Computed values

1. amorphous HfO2 surface with an OH density of 6.7 nm⁻², reaction [C6H5FN]* + HfCl4 → Cl* + [C6H5FN]HfCl3 at a full inhibitor layer of FC6H4NH2 (bound by FC6H4NH2 + OH* → C6H5NF* + H2O; 3.3 per nm²), less one molecule per cell,, simulation cell cross-section 1.19 nm²: ωB97M-V//r²SCAN+rVV10 (remark: not checked against measurements; one patch of a glass that a learned potential made) ΔE, separated reactants → separated products -0.02 eV
2. amorphous SiO2 surface with an OH density of 4.1 nm⁻², reaction [C6H5O]* + MoO2Cl2 → Cl* + [C6H5O]MoO2Cl at a full inhibitor layer of phenol (bound by phenol + OH* → C6H5O* + H2O; 4.1 per nm²), simulation cell cross-section 1.45 nm²: optB88-vdW//r²SCAN+rVV10 (remark: not checked against measurements; one patch of a glass that a learned potential made; the slab has a lower form) apparent activation energy relative to the separated reactants 1.53 eV, energy barrier with respect to the adsorbed state 2.15 eV, ΔE_rxn (separated reactants → adsorbed products) 0.41 eV, ΔE, separated reactants → separated products 1.32 eV
3. TiN (100), bare, reaction MoO2Cl2 → MoO2Cl* + Cl* at a full inhibitor layer of p-toluidine (bound by toluidine → C7H8N* + ½ H2; 5.6 per nm²), simulation cell cross-section 1.78 nm²: rev-vdW-DF2//r²SCAN+rVV10 (remark: not checked against measurements; from a constrained structure, not a true saddle; the inhibitors move aside, over an unknown barrier) apparent activation energy relative to the separated reactants 3.85 eV, energy barrier with respect to the adsorbed state 4.28 eV, TS energy on the inhibited surface relative to that on the uninhibited surface, each at its best site 7.10 eV
4. bare (110) face of tungsten, reaction Hf(NMe2)4 → Hf(NMe2)3* + NMe2* (Hf(NMe2)4 = tetrakis(dimethylamido)hafnium) at a full inhibitor layer of (tert-butyl)(dimethylamino)dimethylsilane (bound by SiMe2(tBu)(NMe2) → SiC8H20N* + ½ H2; 2.0 per nm²), simulation cell cross-section 1.48 nm²: r²SCAN+rVV10 (remark: the inhibitors move aside, over an unknown barrier) interatomic distance between the reacting hafnium and nitrogen atoms at the transition state 2.66 angstrom, interatomic distance between the reacting nitrogen and tungsten atoms at the transition state 2.49 angstrom
5. bare (111) face of copper, tris(tert-butoxy)(hydroxy)silane adsorbed on a full inhibitor layer of butanethiol (bound by BuSH → C4H9S* + ½ H2; 6.1 per nm²), less one molecule per cell,, 1.48 nm² supercell, gas pressure 10 Pa: transition-state theory on optB88-vdW//r²SCAN+rVV10 (remark: not checked against measurements; with estimated vibrations) lg θeq for molecular adsorption at 250 °C, with no reactions considered -8.0
6. bare (0001) face of ruthenium, reaction Ru(acac)3 → C15H20O6Ru* + H* (by C-H scission; Ru(acac)3 = tris(acetylacetonato)ruthenium) at a full inhibitor layer of bis(dimethylamino)dimethylsilane (bound by SiMe2(NMe2)2 → SiC6H17N2* + ½ H2; 1.9 per nm²), 1.57 nm² supercell, gas pressure 10 Pa: transition-state theory on rev-vdW-DF2//r²SCAN+rVV10 (remark: not checked against measurements; with estimated vibrations) Arrhenius activation energy of the reaction from the adsorbed state at 250 °C 0.59 eV, log10 k_fwd (k_fwd in s⁻¹, adsorbed reactant) at 250 °C 3.3, log10 of the back-reaction rate constant in s⁻¹ at 250 °C 5.9, log10 of the reaction probability at 250 °C -8.3